Relaxed structures from a DFT study of C on B's site at the perfect screw dislocation in BN (F-43m)

They can include metastable forms and reference structures, such as a clean host or a free molecule. Learned potentials proposed many of the starting structures, and made any amorphous part.

The defect in the dipole's cell (B287CN288, net moment 1 μB), relaxed in r2SCAN:
576
Lattice="13.5706 -12.5353 1.2763 13.1723 12.5353 -1.2763 0 0 10.2107" pbc="T T T"
N 7.886 5.994 -0.605
B 9.377 6.497 -0.479
N 9.38 8.045 -0.456
N 10.879 3.886 -0.353
N 16.783 6.029 -0.355
B 18.262 6.557 -0.43
N 15.317 3.931 -0.272
B 12.354 4.419 -0.31
B 16.786 4.468 -0.325
N 12.347 5.983 -0.335
B 13.821 6.519 -0.31
N 13.814 8.084 -0.285
B 10.855 8.57 -0.342
B 15.283 8.622 -0.278
N 10.853 10.129 -0.258
N 13.874 1.822 -0.156
B 15.331 2.365 -0.189
N 15.265 10.189 -0.2
B 12.309 10.674 -0.173
N 12.473 -0.292 0.029
B 9.506 0.193 0.009
B 25.104 0.232 0.015
B 2.742 0.286 0.022
B 13.914 0.252 -0.018
B 16.921 -1.807 0.189
N 8.151 -0.386 0.245
B 7.048 0.388 0.243
N 2.708 1.853 0.166
B 4.16 2.4 0.25
N 11.046 -2.403 0.252
N 4.16 3.954 0.338
B 19.956 -3.892 0.509
N 19.962 -2.323 0.459
B 8.084 -1.86 0.481
N 7.13 1.865 0.505
B 22.003 2.308 0.485
N 22.015 3.876 0.526
B 5.639 4.478 0.456
B 7.132 6.537 0.602
B 6.574 -3.899 0.768
N 6.572 -2.336 0.815
B 21.485 -1.854 0.784
N 20.504 1.872 0.811
B 8.65 2.331 0.792
N 8.641 3.894 0.763
B 19.004 4.483 0.823
N 10.123 5.97 0.844
N 19.01 6.033 0.799
N 5.086 -4.417 0.866
N 17.53 3.953 0.939
B 10.13 4.41 0.865
B 11.602 6.498 0.92
B 16.038 6.544 0.943
N 11.599 8.059 0.947
N 21.6 -0.371 1.027
B 17.534 2.393 1.03
N 13.102 3.905 0.998
B 14.571 4.443 0.994
N 14.565 6.008 0.967
N 16.032 8.109 0.966
B 13.068 8.596 1.002
B 3.551 -1.806 1.083
N 11.66 1.797 1.079
N 16.077 1.85 1.109
B 13.12 2.338 1.079
N 13.054 10.162 1.081
B 14.511 10.705 1.12
N 25.853 -0.29 1.243
B 16.107 0.281 1.25
N 10.289 -0.321 1.342
N 14.665 -0.264 1.296
N 3.497 -0.233 1.252
N 19.049 -0.228 1.284
B 11.716 0.223 1.265
C 22.871 0.176 1.264
B 0.552 0.256 1.291
B 4.922 0.324 1.332
B 20.43 0.401 1.29
B 14.706 -1.832 1.429
N 11.873 -10.74 1.463
B 13.327 -10.194 1.467
B 13.265 -3.939 1.548
N 13.25 -2.376 1.467
N 17.687 -2.33 1.542
B 10.298 -1.881 1.525
N 22.835 1.682 1.534
N 4.906 1.88 1.524
N 13.301 -8.631 1.552
B 14.771 -8.089 1.558
N 14.764 -6.528 1.585
B 11.798 -6.039 1.632
B 16.239 -5.989 1.609
N 11.795 -4.479 1.604
N 16.231 -4.429 1.585
B 17.709 -3.895 1.625
B 19.154 -1.789 1.567
B 10.324 -8.133 1.689
N 10.319 -6.571 1.71
N 8.836 -2.421 1.702
B 6.367 2.412 1.707
N 19.214 -6.506 1.755
B 8.828 -3.952 1.775
N 6.389 3.947 1.781
N 20.706 -4.443 1.87
B 21.246 4.442 1.884
N 7.886 5.995 1.947
B 7.327 -6 1.953
N 7.33 -4.444 1.959
B 7.886 4.44 1.951
B 22.202 -3.955 2.053
N 22.215 -2.426 2.119
B 19.741 2.439 2.131
N 19.75 3.968 2.055
B 9.377 6.5 2.074
B 18.262 6.559 2.123
N 9.378 8.049 2.096
B 4.336 -3.896 2.201
B 5.787 -1.794 2.249
N 9.428 1.778 2.227
N 10.879 3.886 2.2
B 12.354 4.419 2.243
B 16.785 4.469 2.227
N 12.347 5.984 2.218
N 16.783 6.03 2.198
B 13.82 6.52 2.243
B 10.851 8.579 2.21
N 4.317 -2.325 2.281
B 23.667 -1.897 2.29
N 18.279 1.879 2.306
B 10.896 2.315 2.28
N 15.316 3.931 2.28
N 13.813 8.085 2.268
B 15.283 8.622 2.275
N 10.847 10.143 2.292
N 23.65 -0.322 2.44
N 13.873 1.822 2.397
B 15.33 2.365 2.362
N 15.264 10.189 2.353
B 12.302 10.679 2.379
N 1.3 -0.261 2.528
N 5.696 -0.205 2.533
B 25.096 0.229 2.55
B 13.914 0.253 2.534
B 18.28 0.304 2.494
N 12.473 -0.292 2.582
N 16.85 -0.236 2.569
B 9.506 0.193 2.562
B 2.742 0.285 2.576
N 14.077 -10.712 2.705
B 15.531 -10.166 2.741
N 15.46 -2.35 2.748
B 12.501 -1.859 2.721
B 16.918 -1.807 2.739
N 2.708 1.852 2.719
B 11.11 -10.246 2.804
N 15.517 -8.603 2.824
N 14.01 -4.455 2.835
B 15.481 -3.914 2.828
N 11.046 -2.403 2.805
N 8.152 -0.386 2.797
B 7.048 0.388 2.796
B 4.16 2.4 2.803
N 11.067 -8.671 2.904
B 12.55 -8.123 2.861
B 16.986 -8.063 2.879
N 12.541 -6.559 2.886
N 16.984 -6.505 2.908
B 14.018 -6.017 2.861
B 11.05 -3.959 2.891
N 4.16 3.954 2.891
B 9.573 -6.037 3.032
B 18.466 -5.977 2.983
N 9.574 -4.488 3.008
N 18.462 -4.417 2.961
N 19.949 -2.331 3.006
B 8.084 -1.859 3.033
B 5.639 4.478 3.009
B 19.95 -3.892 3.06
N 7.13 1.865 3.058
B 21.945 2.375 3.147
N 22.007 3.899 3.074
N 8.082 -6.541 3.161
B 7.132 6.538 3.154
B 6.574 -3.899 3.32
B 21.46 -1.841 3.342
B 8.65 2.332 3.344
N 8.641 3.894 3.316
N 5.086 -4.417 3.419
N 6.572 -2.335 3.368
B 20.41 0.406 3.367
N 20.49 1.925 3.359
B 10.13 4.411 3.417
B 19.003 4.486 3.38
N 10.123 5.972 3.397
N 19.009 6.035 3.355
N 17.529 3.956 3.492
B 14.571 4.444 3.546
N 14.565 6.009 3.519
B 11.601 6.501 3.472
B 16.038 6.545 3.496
N 11.597 8.063 3.499
N 16.031 8.109 3.519
B 3.55 -1.806 3.636
N 21.532 -0.381 3.6
N 11.661 1.797 3.632
B 13.12 2.338 3.632
B 17.533 2.396 3.577
N 13.102 3.906 3.551
B 13.066 8.599 3.555
N 13.051 10.164 3.634
N 16.078 1.851 3.661
B 14.508 10.706 3.672
N 25.838 -0.291 3.789
N 3.496 -0.233 3.806
N 19.055 -0.199 3.813
B 11.717 0.223 3.818
B 0.543 0.256 3.842
B 16.107 0.282 3.802
N 10.289 -0.321 3.895
N 14.666 -0.264 3.851
B 22.84 0.208 3.853
B 4.922 0.324 3.885
N 11.86 -10.745 4.018
B 13.321 -10.197 4.023
N 13.251 -2.376 4.02
B 14.707 -1.831 3.982
N 13.299 -8.633 4.105
B 14.77 -8.09 4.11
N 14.763 -6.528 4.137
N 16.232 -4.427 4.137
B 13.265 -3.939 4.1
N 17.688 -2.324 4.093
B 10.298 -1.881 4.078
B 19.154 -1.772 4.107
N 4.906 1.88 4.076
B 10.325 -8.129 4.242
B 11.799 -6.038 4.184
B 16.239 -5.989 4.161
N 11.795 -4.479 4.156
B 17.71 -3.892 4.177
N 22.792 1.782 4.164
N 10.319 -6.569 4.26
N 19.213 -6.506 4.308
B 8.828 -3.951 4.327
N 8.836 -2.42 4.254
B 6.367 2.412 4.26
N 6.388 3.947 4.334
N 20.705 -4.442 4.422
B 7.326 -5.996 4.507
N 7.329 -4.443 4.512
B 7.886 4.441 4.504
B 21.239 4.454 4.452
N 7.886 5.996 4.5
B 22.202 -3.948 4.605
N 19.751 3.96 4.614
B 9.376 6.502 4.626
N 9.378 8.051 4.649
N 22.213 -2.419 4.676
B 19.737 2.417 4.683
B 18.262 6.559 4.678
B 4.335 -3.895 4.755
N 4.316 -2.325 4.834
B 5.786 -1.793 4.803
N 9.428 1.778 4.78
B 10.896 2.316 4.833
N 10.879 3.886 4.752
N 15.317 3.931 4.833
B 12.354 4.42 4.795
B 16.785 4.47 4.78
N 12.346 5.985 4.77
N 16.783 6.03 4.751
B 13.82 6.521 4.796
N 13.813 8.086 4.821
B 10.851 8.58 4.764
B 15.282 8.623 4.828
B 23.666 -1.877 4.853
N 13.874 1.823 4.95
N 18.278 1.882 4.858
B 15.33 2.366 4.915
N 10.848 10.138 4.851
N 15.263 10.19 4.906
B 12.301 10.68 4.934
N 23.665 -0.317 5.035
B 18.302 0.324 5.027
N 1.295 -0.261 5.08
N 12.474 -0.292 5.136
N 5.696 -0.205 5.086
N 16.868 -0.233 5.122
B 9.506 0.193 5.115
B 25.086 0.227 5.114
B 2.739 0.285 5.128
B 13.915 0.253 5.088
N 14.072 -10.712 5.258
B 15.528 -10.167 5.294
N 15.464 -2.347 5.301
B 12.502 -1.858 5.274
B 16.923 -1.803 5.291
B 7.048 0.388 5.349
N 2.706 1.852 5.271
B 11.088 -10.217 5.378
N 15.516 -8.604 5.376
B 12.551 -8.115 5.415
B 16.986 -8.063 5.431
N 12.544 -6.553 5.439
B 14.019 -6.014 5.414
N 14.012 -4.452 5.388
B 11.051 -3.958 5.444
B 15.483 -3.912 5.38
N 11.047 -2.402 5.357
N 8.151 -0.386 5.35
B 4.159 2.4 5.355
N 4.16 3.954 5.444
N 11.075 -8.651 5.458
N 16.984 -6.505 5.46
B 18.465 -5.977 5.535
N 18.461 -4.417 5.513
B 9.573 -6.034 5.585
N 9.574 -4.487 5.56
B 19.949 -3.894 5.611
N 19.949 -2.334 5.563
B 8.084 -1.859 5.586
N 7.13 1.865 5.61
B 22.001 2.34 5.619
N 22.006 3.899 5.629
B 5.639 4.478 5.561
N 8.08 -6.535 5.716
B 7.132 6.537 5.707
B 6.574 -3.898 5.874
N 6.571 -2.335 5.921
B 21.453 -1.854 5.891
N 20.499 1.871 5.889
B 8.65 2.332 5.897
N 8.641 3.894 5.868
B 19.004 4.481 5.933
N 10.123 5.971 5.949
N 19.009 6.033 5.909
N 5.086 -4.416 5.973
N 17.529 3.954 6.046
B 10.13 4.411 5.97
B 11.602 6.5 6.025
B 16.038 6.544 6.049
N 21.523 -0.381 6.132
B 20.416 0.39 6.121
B 17.532 2.396 6.132
N 13.102 3.905 6.104
B 14.571 4.444 6.099
N 14.565 6.008 6.072
N 11.598 8.062 6.053
N 16.031 8.109 6.072
B 13.067 8.598 6.108
B 3.55 -1.806 6.189
N 11.661 1.797 6.184
N 16.079 1.851 6.214
B 13.12 2.338 6.185
N 13.052 10.164 6.188
B 14.508 10.706 6.225
N 25.844 -0.288 6.35
N 10.29 -0.321 6.447
N 14.67 -0.263 6.403
N 3.495 -0.233 6.358
N 19.068 -0.206 6.389
B 11.717 0.223 6.37
B 22.869 0.197 6.379
B 0.542 0.256 6.397
B 4.921 0.324 6.437
B 16.114 0.283 6.354
B 14.709 -1.83 6.535
N 11.857 -10.737 6.574
B 13.317 -10.195 6.576
N 13.252 -2.375 6.573
N 17.691 -2.325 6.648
B 10.299 -1.88 6.63
N 4.906 1.88 6.629
N 13.3 -8.63 6.658
B 14.77 -8.089 6.663
N 14.764 -6.527 6.69
B 11.8 -6.035 6.737
B 16.239 -5.989 6.714
N 11.796 -4.477 6.709
N 16.233 -4.427 6.69
B 13.266 -3.937 6.653
B 17.71 -3.894 6.73
B 19.159 -1.788 6.673
N 22.797 1.78 6.712
B 10.324 -8.122 6.797
N 10.319 -6.565 6.814
N 8.836 -2.42 6.807
B 6.367 2.411 6.812
N 19.213 -6.506 6.86
B 8.828 -3.951 6.88
N 6.388 3.947 6.886
N 20.705 -4.443 6.976
B 21.249 4.443 6.995
B 7.325 -5.995 7.063
N 7.329 -4.442 7.066
B 7.886 4.44 7.056
N 7.886 5.995 7.052
B 22.201 -3.949 7.158
N 22.211 -2.417 7.231
B 19.736 2.409 7.238
N 19.756 3.948 7.162
B 9.377 6.499 7.178
B 18.263 6.556 7.231
N 9.38 8.048 7.201
B 4.335 -3.895 7.308
N 9.428 1.778 7.332
N 10.879 3.886 7.304
B 12.354 4.419 7.347
B 16.786 4.468 7.334
N 12.347 5.983 7.323
N 16.783 6.029 7.304
B 13.82 6.52 7.348
B 10.853 8.576 7.317
N 4.316 -2.325 7.387
B 23.667 -1.879 7.407
B 5.786 -1.794 7.355
N 18.279 1.877 7.413
B 10.896 2.315 7.385
N 15.317 3.93 7.387
N 13.814 8.085 7.373
B 15.283 8.622 7.38
N 10.851 10.139 7.407
N 13.875 1.822 7.503
B 15.331 2.365 7.469
N 15.264 10.19 7.458
B 12.305 10.678 7.487
N 1.296 -0.261 7.634
N 23.658 -0.318 7.603
N 5.696 -0.205 7.638
B 13.917 0.253 7.64
B 18.296 0.32 7.597
N 12.475 -0.292 7.688
N 16.869 -0.235 7.677
B 9.506 0.193 7.667
B 25.085 0.227 7.669
B 2.74 0.286 7.681
N 14.072 -10.711 7.811
B 15.528 -10.167 7.846
B 12.502 -1.858 7.826
B 16.924 -1.806 7.846
N 2.707 1.853 7.824
B 11.091 -10.217 7.93
N 15.516 -8.603 7.929
N 14.013 -4.452 7.941
B 15.484 -3.912 7.933
N 11.047 -2.402 7.91
N 15.465 -2.348 7.854
N 8.151 -0.386 7.903
B 7.048 0.388 7.901
B 4.159 2.4 7.907
N 11.075 -8.649 8.011
B 12.551 -8.114 7.967
B 16.986 -8.063 7.984
N 12.545 -6.552 7.992
N 16.984 -6.506 8.013
B 14.019 -6.014 7.966
B 11.051 -3.957 7.997
N 4.16 3.954 7.996
B 9.572 -6.034 8.139
B 18.465 -5.978 8.088
N 9.574 -4.486 8.113
N 18.462 -4.418 8.067
N 19.949 -2.336 8.118
B 8.084 -1.859 8.139
B 22.012 2.33 8.148
B 5.639 4.478 8.114
B 19.949 -3.897 8.166
N 7.13 1.865 8.163
N 22.009 3.892 8.178
N 8.08 -6.539 8.269
B 7.133 6.536 8.26
B 6.574 -3.899 8.427
B 21.454 -1.859 8.449
N 20.501 1.863 8.443
B 8.65 2.331 8.45
N 8.641 3.893 8.421
N 5.086 -4.417 8.526
N 6.571 -2.336 8.474
B 10.13 4.41 8.522
B 19.008 4.474 8.486
N 10.123 5.97 8.502
N 19.011 6.028 8.46
N 17.531 3.951 8.599
N 14.565 6.008 8.625
B 11.603 6.498 8.577
B 16.038 6.544 8.602
N 11.6 8.058 8.604
N 16.032 8.109 8.624
B 3.551 -1.806 8.741
N 21.519 -0.388 8.711
B 20.412 0.387 8.712
N 11.661 1.797 8.737
B 13.12 2.338 8.737
B 17.534 2.392 8.69
N 13.102 3.905 8.656
B 14.571 4.443 8.652
B 13.069 8.596 8.66
N 13.055 10.162 8.74
N 16.08 1.85 8.768
B 14.511 10.705 8.777
N 25.84 -0.289 8.907
N 3.496 -0.233 8.91
N 19.066 -0.209 8.948
B 11.717 0.223 8.923
B 22.86 0.203 8.928
B 16.114 0.282 8.911
N 10.289 -0.321 9
N 14.67 -0.264 8.956
B 0.545 0.256 8.95
B 4.922 0.324 8.99
N 11.86 -10.737 9.128
B 13.319 -10.195 9.128
N 13.252 -2.375 9.125
B 14.708 -1.831 9.088
N 13.301 -8.63 9.211
B 14.771 -8.089 9.216
N 14.764 -6.527 9.243
N 16.233 -4.427 9.243
B 13.266 -3.938 9.206
N 17.692 -2.326 9.203
B 10.298 -1.881 9.183
B 19.162 -1.787 9.231
N 4.906 1.88 9.181
B 10.324 -8.125 9.348
B 11.799 -6.036 9.29
B 16.239 -5.989 9.267
N 11.796 -4.477 9.262
B 17.711 -3.894 9.284
N 22.799 1.772 9.251
N 10.319 -6.566 9.368
N 19.214 -6.506 9.413
B 8.828 -3.952 9.433
N 8.836 -2.421 9.36
B 6.367 2.411 9.365
N 6.389 3.947 9.439
N 20.707 -4.444 9.529
B 21.252 4.43 9.546
B 7.327 -6.001 9.614
N 7.329 -4.445 9.619
B 7.886 4.439 9.609
B 22.205 -3.958 9.71
N 19.758 3.944 9.716
N 22.221 -2.428 9.781
B 19.74 2.398 9.807
B 4.336 -3.896 9.86
N 4.317 -2.325 9.939
B 5.787 -1.794 9.908
N 9.427 1.778 9.885
B 10.896 2.315 9.938
B 23.671 -1.9 9.963
N 18.282 1.872 9.97
N 1.3 -0.261 10.185
N 23.659 -0.304 10.174
N 5.696 -0.205 10.191
N 16.866 -0.237 10.231
B 18.307 0.306 10.165
N 14.076 -10.711 10.362
B 15.531 -10.166 10.398
N 15.462 -2.349 10.406
B 12.501 -1.858 10.379
B 11.095 -10.22 10.476
N 15.517 -8.603 10.482
B 12.552 -8.116 10.519
B 16.987 -8.063 10.537
N 12.544 -6.554 10.544
B 14.019 -6.015 10.519
N 14.012 -4.453 10.493
B 11.05 -3.959 10.55
B 15.482 -3.913 10.486
N 11.076 -8.653 10.563
N 16.985 -6.505 10.566
B 18.467 -5.976 10.641
N 18.465 -4.415 10.62
B 9.572 -6.038 10.692
N 9.574 -4.488 10.666
N 8.083 -6.546 10.822
